compound  functional  remark  relative energy E_rel (reference: P31c structure) [meV/atom]
spinel Si3N4  PBE  doubtful: it includes the strain energy of another functional's geometry  144.4